the gas-phase dissociative ionization e⁻ + Si(SiCl3) → Si + SiCl3⁺ + 2 e⁻ was studied in CCSD(T)//ωB97X-D3(BJ) (remark: not checked against measurements), where its thermochemical onset at 0 K equals 10.52 eV.
the gas-phase ion-pair formation e⁻ + TaCl4(OPh) → TaCl3(OPh)⁺ + Cl⁻ + e⁻ was studied in B2GP-PLYP-D3(BJ)//ωB97X-D3(BJ) (remark: not checked against measurements), where its thermochemical onset at 0 K equals 6.78 eV.
Within r2SCAN-D4//ωB97X-D3(BJ), gas-phase ion-pair production with cation rearrangement (e⁻ + ZnCl(OCH2CF3) → ZnCl⁻ + OCH2CF3⁺ + e⁻) (remark: not checked against measurements) is found to have a thermochemical onset at 0 K of 9.45 eV.
Within ωB97M-V//ωB97X-D3(BJ), the gas-phase ion-pair formation e⁻ + SH(OMe) → S(OMe)⁺ + H⁻ + e⁻ (remark: not checked against measurements) is found to have a thermochemical onset at 0 K of 11.39 eV.
Within r2SCAN-D4//ωB97X-D3(BJ), the gas-phase dissociative electron attachment e⁻ + Zn(OiPr)2 → Zn(OiPr)⁻ + OiPr (remark: not checked against measurements) is found to have a thermochemical onset at 0 K of 1.86 eV.
the gas-phase ion-pair formation e⁻ + OAc → CH3CO⁺ + O⁻ + e⁻ (parent molecule: the neutral radical of the acetato ligand) was studied in PBE0-D3(BJ)//ωB97X-D3(BJ) (remark: not checked against measurements), where its thermochemical onset at 0 K equals 10.18 eV.
the gas-phase dissociative ionization e⁻ + Mo(iPrCp)H2 → MoH2 + iPrCp⁺ (rearranged) + 2 e⁻ was studied in PBE0-D3(BJ)//ωB97X-D3(BJ) (remark: not checked against measurements), where its thermochemical onset at 0 K equals 10.37 eV.
the gas-phase dissociative ionization e⁻ + AlMe2Ph → AlMePh + CH3⁺ + 2 e⁻ was studied in ωB97M-V//ωB97X-D3(BJ) (remark: not checked against measurements), where its thermochemical onset at 0 K equals 13.43 eV.
the gas-phase dissociative electron attachment e⁻ + InMe2(NCO) → InMe(NCO) + CH3⁻ was studied in B2GP-PLYP-D3(BJ)//ωB97X-D3(BJ) (remark: not checked against measurements), where its thermochemical onset at 0 K equals 2.66 eV.
gas-phase dissociative attachment (e + Rh(CO)(NH3) → NH3 + Rh(CO)⁻) was studied in B2GP-PLYP-D3(BJ)//ωB97X-D3(BJ) (remark: not checked against measurements), where its thermochemical onset at 0 K equals -0.15 eV.
Within ωB97M-V//ωB97X-D3(BJ), the electron-induced heterolytic cleavage P(O)H → PO⁺ + H⁻ in the gas phase (remark: not checked against measurements) is found to have a thermochemical onset at 0 K of 10.34 eV.
the gas-phase dissociative electron attachment e⁻ + Zr(NEtMe) → Zr + NEtMe⁻ was studied in r2SCAN-D4//ωB97X-D3(BJ) (remark: not checked against measurements; a ground state's spin is unsure; an atom's spin-orbit lowering may be too small), where its thermochemical onset at 0 K equals 2.88 eV.
Within r2SCAN-D4//ωB97X-D3(BJ), the EI fragmentation Zn(NCO)2 + e⁻ → [NCO]⁺ + Zn(NCO) + 2e⁻ (gas phase) (remark: not checked against measurements) is found to have a thermochemical onset at 0 K of 15.98 eV.
Within ωB97M-V//ωB97X-D3(BJ), dissociative electron ionisation of an isolated MgCl(SH) molecule into Mg(SH)⁺, atomic chlorine and 2 outgoing electrons (remark: not checked against measurements) is found to have a thermochemical onset at 0 K of 12.02 eV.
Within ωB97M-V//ωB97X-D3(BJ), the gas-phase dissociative ionization e⁻ + dmap → CH2NMe2 + MeCHO⁺ + 2 e⁻ (parent molecule: 1-dimethylamino-2-propoxyl radical) (remark: not checked against measurements) is found to have a thermochemical onset at 0 K of 10.04 eV.
Within r2SCAN-D4//ωB97X-D3(BJ), the gas-phase dissociative electron attachment e⁻ + MoO2Me → MoO2 + CH3⁻ (remark: not checked against measurements) is found to have a thermochemical onset at 0 K of 3.03 eV.
the gas-phase dissociative ionization e⁻ + ZnCp → Zn⁺ + Cp + 2 e⁻ was studied in CCSD(T)//ωB97X-D3(BJ) (remark: not checked against measurements), where its thermochemical onset at 0 K equals 10.32 eV.
the EI fragmentation BF(OH)2 + e⁻ → [OH]⁺ + BF(OH) + 2e⁻ (gas phase) was studied in ωB97M-V//ωB97X-D3(BJ) (remark: not checked against measurements), where its thermochemical onset at 0 K equals 19.36 eV.
the gas-phase dissociative electron attachment e⁻ + Ru(dmae)2 → Ru(dmae) + dmae⁻ (dmae: 2-dimethylaminoethoxo) was studied in PBE0-D3(BJ)//ωB97X-D3(BJ) (remark: not checked against measurements; a ground state's spin is unsure), where its thermochemical onset at 0 K equals 3.42 eV.
Within PBE0-D3(BJ)//ωB97X-D3(BJ), the appearance of Br⁺ from gaseous SO2Br under electron impact (co-products: SO2 + 2 e⁻) (remark: not checked against measurements) is found to have a thermochemical onset at 0 K of 12.07 eV.
the gas-phase dissociative electron attachment e⁻ + PH2(SMe) → PH2⁻ + SMe was studied in CCSD(T)//ωB97X-D3(BJ) (remark: not checked against measurements), where its thermochemical onset at 0 K equals 1.47 eV.
Within CCSD(T)//ωB97X-D3(BJ), the EI fragmentation MoO2(OH)2 + e⁻ → [OH]⁺ + MoO2(OH) + 2e⁻ (gas phase) (remark: not checked against measurements; some of this molecule's thresholds have a large triples correction) is found to have a thermochemical onset at 0 K of 17.53 eV.
the gas-phase ion-pair formation e⁻ + TaCl5(NMe3) → TaCl5⁻ + NMe3⁺ + e⁻ was studied in PBE0-D3(BJ)//ωB97X-D3(BJ) (remark: not checked against measurements), where its thermochemical onset at 0 K equals 6.08 eV.
Within CCSD(T)//ωB97X-D3(BJ), dissociative electron ionisation of an isolated PtCl2(CO) molecule into PtCl(CO)⁺, atomic chlorine and 2 outgoing electrons (remark: not checked against measurements) is found to have a thermochemical onset at 0 K of 12.31 eV.